Calculated properties

Within DFT-PBEsol, niobium aluminum carbide (Nb₅Al₃C) (P6₃/mcm, #193) is found to have a ΔEf of -0.40 eV atom⁻¹.

lead chromium tungsten oxide (Pb₂CrWO₆) (Fm3̄m, #225) (uniaxially strained by -1.6% along [110]) was studied in DFT-PBEsol, where its calculated energy band gap equals 0.00 eV.

Within HSE06+D3, RbTaI6 (C2/m) is found to have a calculated energy band gap of 1.56 eV.

CoWSb2 (P63/mmc) was studied in DFT-PBEsol (remark: doubtful), where its electronic DOS in a window of about ±0.2 eV centered on the Fermi energy equals 0.511 states/eV per atom.

Y6Rh2Al5GaGe4 (Amm2) was studied in SevenNet-l3i5 (machine-learned potential), where its mean atomic volume equals 19.7 Å³/atom.

Within DFT-HSE06, Ta2Sn2S6TeSe (Cm) is found to have a ΔEf of -0.67 eV atom⁻¹.

Within r²SCAN+rVV10, silver manganese titanium sulfide (AgMnTiS₄) (Imma, #74) (biaxially strained by +3% in the (001) plane) is found to have an electronic DOS in a window of about ±0.4 eV centered on the Fermi energy of 0.318 states/eV per atom and a max. atomic spin moment ms of 3.812 μ_B.

Ca₄N₂BrI (R3̄m, #166) was studied in r²SCAN+rVV10, where its CBM effective mass equals 0.54 mₑ.

Within DFT-r2SCAN, CMn2 (C2/m) (spins parallel) (remark: doubtful) is found to have a mean atomic volume of 10.4 Å³/atom.

Within DFT-r2SCAN, the Ti-Ta-Co-Al compound Ti₃TaCo₄Al₄ (Pmm2, #25) (+1% (001) biaxial strain, out-of-plane dimension fixed) is found to have an average nearest-neighbor distance of 2.632 Å, a minimum distance from Ta to its nearest neighbors of 2.625 Å and a maximum distance from Ta to its first-shell neighbors of 2.847 Å.

Within DFT-PBEsol, Eu3TiPt4 (P4/mmm) is found to have a lowest zone-center optical phonon frequency (negative if imaginary) of 34.95 cm⁻¹.

Within r²SCAN+rVV10, FeCu3 (I4/mmm) (on the lattice of FeIr3) is found to have a magnetic moment of 0.83 Bohr magnetons per atom.

Within DFT-r2SCAN, Y2FeC (Immm) is found to have a magnetic moment of 0.38 Bohr magnetons per atom.

RaMgPH (P3m1) was studied in DFT-PBEsol, where its lowest zone-center optical phonon frequency (negative if imaginary) equals 124.6 cm⁻¹.

lanthanum gold cadmium arsenide (LaAuCdAs₂) (P3m1, #156) was studied in DFT-HSE06, where its lowest zone-center optical phonon frequency (negative if imaginary) equals 46.66 cm⁻¹.

Within DFT-PBEsol, strontium lead hafnium oxide (SrPbHf₂O₆) (Pmma, #51) (Pmma ordering, 67% unlike pairs) is found to have a mean atomic volume of 13.6 Å³/atom.

Within DFT-r2SCAN, Ba4AsO6 (R-3c) is found to have a mean atomic volume of 17.8 Å³/atom.

Within DFT (LDA), the Y-Ag-In compound YAg₂In₂ (I4/mmm, #139) is found to have an electronic DOS in a window of about ±0.2 eV centered on the Fermi energy of 0.464 states/eV per atom.

the Ti-Ta-Mo-Ni compound Ti₂TaMoNi₂ (P4mm, #99) was studied in BLYP, where its electronic DOS in a window of about ±0.2 eV centered on the Fermi energy equals 1.018 states/eV per atom.

ZnCrSi₄O₁₀ (P4/ncc, #130) was studied in LDA+U, where its magnetic moment equals 0.25 Bohr magnetons per atom.

the Ca-Au-Zn-Ga compound CaAuZn₂Ga (I4mm, #107) was studied in DFT-HSE06, where its mean atomic volume equals 20.1 Å³/atom.

Within r²SCAN+D3(BJ), n-butane (C₄H₁₀) (P = 3 GPa) (remark: doubtful) is found to have a harmonic average of the effective mass of holes over crystal directions of 5.729 mₑ.

hafnium tin sulfide (HfSnS₄) (P2/m, #10) (constrained to the SnPtS₄ lattice) was studied in r²SCAN+rVV10, where its electronic DOS in a window of about ±0.2 eV centered on the Fermi energy equals 0.029 states/eV per atom.

Ti2AlN (P63/mmc) (+1.6% uniaxial strain along [0001], other dimensions held) was studied in DFT-PBEsol, where its electronic DOS in a window of about ±0.2 eV centered on the Fermi energy equals 0.469 states/eV per atom, its energy relative to the unstrained structure equals 2.958 meV/atom and its uniaxial stress σ (positive in tension) equals 4.574 GPa.